Calculated properties

BEEF-vdW gives Ga2Al5SiP2Sb6 (Cm) (close pair) (remark: doubtful: it includes the strain energy of another functional's geometry) an energy of the pair relative to the two isolated defects of -0.301 eV.
r²SCAN+SOC gives tetragonal Ti4CoRu5Ir2Al4 (I4mm) (two dopants in close proximity) (remark: doubtful: it includes the strain energy of another functional's geometry) an energy of the pair relative to the two isolated defects of 0.214 eV.
DFT-r2SCAN gives monoclinic Fr6Ga8Sn (Cm) (far configuration) an energy of the pair relative to the two isolated defects of -0.089 eV.
vdW-DF3-opt2 predicts that triclinic Ca4Ta4SO13 (P1) (two dopants in close proximity) (remark: doubtful: it includes the strain energy of another functional's geometry) has an energy of the pair relative to the two isolated defects of -0.523 eV.
vdW-DF3-opt1 predicts that triclinic PdB11Si4 (P1) (far configuration) (remark: doubtful: it includes the strain energy of another functional's geometry) has an energy of the pair relative to the two isolated defects of -1.848 eV.
r²SCAN+SOC predicts that tetragonal TaTi9Rh6 (P4/mmm) (middle impurity pair) (remark: doubtful: it includes the strain energy of another functional's geometry) has an energy of the pair relative to the two isolated defects of 0.044 eV.
CHGNet 0.3.0 (machine-learned potential) gives triclinic Pb4O7Br (P1) (middle impurity pair) an energy of the pair relative to the two isolated defects of -0.386 eV.
PET-OMat-S (machine-learned potential) predicts that triclinic CdPd8Te6 (P1) (far configuration) has an energy of the pair relative to the two isolated defects of -0.002 eV.